DFT results

compound  space group  system  theory  remark  result
extra Al atom in ordinary-density amorphous SiO₂ built by bond switching  -  total cell charge +3, mean over cells of the lowest-energy site  DFT (r2SCAN)  this method missed its lab check; the glass is a bond-switching model  d_min(Al–X), X = any neighbouring atom 1.82 angstrom
iron–thallium neutral-atom pair in isolation  -  lowest-energy electronic solution found, vs. two non-interacting atoms  scalar-relativistic ωB97M-V  not checked against measurements  interatomic potential energy U(r) at r = 0.8 Å 461.7 eV; interatomic potential energy U(r) at r = 0.9 Å 285.4 eV
an O vacancy with added S near the interface of amorphous HfO2 on amorphous InGa3Zn2O8  -  0.7 Å into the amorphous InGa3Zn2O8 from interface 1  hybrid DFT (HSE06)  one site in one model; a nearby site is lower; a lower state of another sort isn't counted; a lower structure may be missing; includes a wider rearrangement of the stack; not checked against measurements  passivation reaction energy (negative if exothermic) exchanging atoms with orthorhombic S8 (Fermi level at mid-gap of amorphous InGa3Zn2O8) -1.86 eV; E_pass for H₂S passivation with H₂ evolution, negative if exothermic, E_F = midgap of amorphous InGa₃Zn₂O₈ -1.43 eV
GaN  P6₃mc, #186  threading edge dislocation (TED), Burgers vector 1/3⟨11-20⟩, line along [0001], glide plane (1-100), core structure: 8 ring, dipole array with cores 18 Å apart  DFT (r2SCAN)  the same calculation in HSE06 missed its lab check  E_HOMO − E_VBM(bulk), with bulk E_g = 2.37 eV 0.50 eV; lowest unoccupied level relative to the bulk VBM (bulk band gap 2.37 eV) 2.03 eV
ZrH₃(SH) → ZrH₃ + SH (gas phase)  -  -  ωB97M-V//ωB97X-D3(BJ)  not checked against measurements  bond dissociation energy (BDE) at 0 K 4.00 eV
isolated slab of 6 cation layers cleaved from bulk rutile TiO₂ (P42/mnm) along the (110) plane  -  clean surface  PBEsol on r2SCAN+rVV10 geometries  not checked against measurements; these methods wrongly put other TiO2 phases below rutile  relative energy E_rel (bulk P42/mnm rutile = 0) 110.0 meV per cation
oxygen vacancy (V_O) close to the interface between amorphous Al₂O₃ and amorphous InGaZnO₄  -  2.0 Å into the amorphous Al2O3 from interface 2, total charge +2, reaction: H in the O vacancy + H on a nearby anion → the vacancy + H2  DFT (r2SCAN)  one path at one site in one model; may include a change elsewhere in the stack; an end point may not be fully relaxed; the reactants have a lower arrangement; only H's modes are counted, with one too many at the saddle; not checked against measurements  zero-point energy contribution to the forward reaction barrier for hydrogen (¹H) -0.071 eV; zero-point energy correction to the forward activation energy, with deuterium -0.050 eV; ΔE_ZPE,rev (H) 0.049 eV; change in reverse barrier height due to zero-point energy, D case 0.035 eV; ZPE correction to ΔE_rxn with ordinary hydrogen (protium) -0.120 eV; ΔE_ZPE (reaction, D) -0.085 eV
excess Sn atom in non-crystalline Ti₃₇Al₂₇C₃₆  -  initially placed in the largest voids and relaxed, averaged over sites  PBEsol on r2SCAN geometries  not checked against measurements; a learned potential made the glass  E_sol vs. bulk Sn 1.11 eV
amorphous SiO₂ with 4.1 OH per 100 Å² of surface  -  reaction O-H* + Ru(tmm)(CO)3 → O-Ru(CO)3(tmm·H)* (Ru(tmm)(CO)3 = tricarbonyl(trimethylenemethane)ruthenium) at a full inhibitor layer of methanesulfonic acid (bound by MeSO3H + OH* → CH3SO3* + H2O; 3.4 per nm²), less one molecule per cell,, 1.45 nm² of surface per supercell  rev-vdW-DF2//r2SCAN+rVV10  not checked against measurements; from a constrained structure, not a true saddle; one patch of a glass that a learned potential made; the slab has a lower form  transition-state level, with the zero of energy at the separated reactants 0.77 eV; energy barrier with respect to the adsorbed state 1.52 eV; change in transition-state energy due to the inhibitor (inhibited − uninhibited, most favorable site on each) 0.54 eV
bare Co(0001)  -  reaction MoO2Cl2 → MoOCl2* + O*, 0.84 nm² cell  rev-vdW-DF2//r2SCAN+rVV10  not checked against measurements; the product is barely a minimum  energy change of reaction from isolated reactants to adsorbed products -1.59 eV
Ir(111), with a quarter layer of O in fcc hollows (2×2)  -  F atom (bonded to Ir of the surface) of reacted CF2 (split into CF (on Ir and O) and F (on Ir)), coverage 0.98 per nm²  PBEsol ΔSCF on r2SCAN+rVV10 geometries  its lab check passed, but had no case like this; other products may be lower  F 1s core-level binding energy (CLBE, Fermi-level reference, aligned to one measured peak) 682.11 eV
an isolated pair of neutral N and Rb atoms  -  lowest electronic state found, head-on collision, by centre-of-mass energy  scalar-relativistic r2SCAN  not checked against measurements  r_min(E = 1 eV) 1.826 angstrom; r_min(E = 3 eV) 1.566 angstrom; r_min(E = 10 eV) 1.290 angstrom; r_min(E = 30 eV) 1.069 angstrom; r_min(E = 100 eV) 0.838 angstrom; r_min(E = 300 eV) 0.621 angstrom
MoSi2  I4/mmm  dissolved Al, rich limits set by the pure elements or spontaneous vacancies, ignoring other compounds  PBEsol on r2SCAN geometries  the same calculation in r2SCAN missed its lab check; may not be converged with the cell's size; this route is in doubt  Mo-rich equilibrium activation enthalpy of diffusion via V_Si, with its most stable site as the zero of energy 2.41 eV; Q (V_Si mechanism, equilibrium, Si-rich, from the most stable site) 3.32 eV
acid hydrolysis of the Si–O bond in the SiO₂ cluster model Si(OSiH₃)₃-OSiH₃ by aqueous H₃O⁺  -  3 added explicit waters, c(etchant) = 1 mol/L, along the associative path  ωB97M-V/SMD//B3LYP-D4  this method missed its lab check; the vibrations don't confirm a saddle; probably too high, as the hydronium must stay beside the bond  gas-phase ΔE_el part of the activation Gibbs energy at 25 °C -0.4 kJ mol⁻¹; ΔΔG‡_solv (continuum model, 25 °C) 16.9 kJ mol⁻¹; ZPE contribution to ΔG‡ at 25 °C 14.4 kJ mol⁻¹; thermal contribution to the activation enthalpy (excluding zero-point energy) at 25 °C -6.3 kJ mol⁻¹; ΔG‡ − ΔH‡ at 25 °C (entropic term, −TΔS‡) 74.3 kJ mol⁻¹
Pd₃Te₂  Cmcm, #63  relaxed using the r2SCAN functional, a the shortest axis and b the longest  PBEsol + Boltzmann transport with a constant mean free path  the same calculation in r2SCAN missed its lab check; so anisotropic that a polycrystal's value can lie far from the mean  n_H(295 K) from the magnitude of the mean Hall coefficient 4.09 ×10²² cm⁻³; ratio of Hall mobility to mean free path (in nm) at 295 K 1.18 cm² V⁻¹ s⁻¹
Cu  Fm3̄m, #225  vacancy-mediated migration of Na, occupying the Cu lattice site, associated with a missing Cu atom  optB86b-vdW on r2SCAN geometries  not checked against measurements  E_m (3D) 0.73 eV; E_saddle,max (solute hops) − E_min (solute–vacancy pair) 0.10 eV; vacancy–solute binding energy, positive for attraction 0.32 eV
a-InGaZnO (In:Ga:Zn = 3:2:1) with one O atom replaced by F  -  net charge +1, twofold-coordinated fluoride, Ga–F = 1.90 Å, Zn–F = 2.16 Å  DFT (r2SCAN)  a learned potential made the glass  largest harmonic vibrational wavenumber with only the defect atoms free to move 391 cm-1; Bader charge q_Bader of that F -0.79 e
ferroelectric t-BaTiO₃(001) (P4mm) between (001)-oriented platinum plates with no voltage across them  -  17 cation planes thick, ending in TiO2, at -3% biaxial strain, fcc Pt strained to fit the film, abrupt single-domain model, planes counted from the interface that the polarization points away from  r2SCAN+rVV10  not checked against measurements  avg. cation Bader charge, cation plane no. 13 2.27 e; avg. cation Bader charge, cation plane no. 14 1.56 e; avg. cation Bader charge, cation plane no. 15 2.27 e; avg. cation Bader charge, cation plane no. 16 1.55 e; avg. cation Bader charge, cation plane no. 17 2.12 e
HfO₂ (monoclinic, P21/c)  -  in-plane lattice fixed to the polar phase's (011) plane at +3% biaxial strain, most stable orientation of this phase  DFT (PBEsol)  not checked against measurements  min(a_pc, b_pc, c_pc) 4.888 angstrom; second-longest pseudocubic lattice parameter 5.039 angstrom; longest pseudocubic lattice parameter 5.385 angstrom
Zr₂Al₂O₇ (amorphous)  -  reaction Al-O + HF → Al-F + H-O of one molecule with one Al-O bond, reaction at Al in 6-fold O coordination, cleaving a representative 2 Å bond to O that is linked to 2 Al and 1 Zr at 98° and 126° to the cleaved bond  PBE0-D3(BJ) on r2SCAN+rVV10 geometries  the same calculation in r2SCAN+rVV10 missed its lab check on reaction energies; a learned potential made the glass; other bonds change too; the search is unsure in glasses with a metal; the molecule falls apart with no barrier  ΔE_rxn (vs. free molecule + empty glass, negative = favourable) -0.41 eV
product complex of the gas-phase reaction Ru(dmpd)2 + Si(NH2)4 → Ru(NHSi(NH2)3)(dmpd) + Hdmpd  -  singlet; second reactant: a molecular model of an amino group; surface modeled: silicon nitride; Hdmpd: 2,4-dimethyl-1,3-pentadiene, dmpd: 2,4-dimethylpentadienyl  ωB97X-D3(BJ)  -  Ru–C distance (bond broken in the reaction) 2.15 angstrom; Mayer bond order for the ruthenium–carbon bond that undergoes cleavage in the reaction 2.32; H–N distance (bond broken in the reaction) 2.23 angstrom; Mayer bond order for the hydrogen–nitrogen bond that undergoes cleavage in the reaction 0.03; r(Ru–N) for the bond made in the reaction 2.09 angstrom; Mayer bond order of the new Ru–N bond made by the reaction 0.63
clean ruthenium (0001) surface  -  reaction HfCp(NMe2)3 → Hf(C5H5)(NMe2)2* + NMe2* (HfCp(NMe2)3 = (cyclopentadienyl)tris(dimethylamido)hafnium) at a full inhibitor layer of bis(dimethylamino)dimethylsilane (bound by SiMe2(NMe2)2 → SiC6H17N2* + ½ H2; 1.9 per nm²), lateral cell area 1.57 nm², under 10 Pa of gas  transition-state theory on rev-vdW-DF2//r2SCAN+rVV10  not checked against measurements; an unconfirmed saddle; the inhibitors move aside, over an unknown barrier; with estimated vibrations  common logarithm of the forward reaction rate coefficient (per second, from the adsorbed state) at 250 °C -18.7
gas-phase reaction NbF5(SMe2) → NbF5 + Me2S  -  -  PBE0-D3(BJ)  not checked against measurements  reaction enthalpy for bond cleavage at 298 K 84.4 kJ mol⁻¹; molar reaction entropy Δ_rS_m at 298 K and 1 bar 155 J/(mol K)
[TiO(CHO₂)(OH)(H₂O)₃] species in an aqueous medium  -  octahedral, singlet, ligand bound by 1 carboxyl O; ligand, in any protonation state: formate  B3LYP-D4/C-PCM with 12 explicit outer waters  -  mean coordination bond length ⟨Ti–O(carboxyl)⟩ 2.029 angstrom; mean Ti=O distance 1.666 angstrom; average titanium–hydroxide bond distance 1.866 angstrom; average Ti–O distance to the coordinated water molecules 2.273 angstrom; number of H-bonds donated to outer-shell waters 6; total number of HBs accepted from the outer solvating waters 5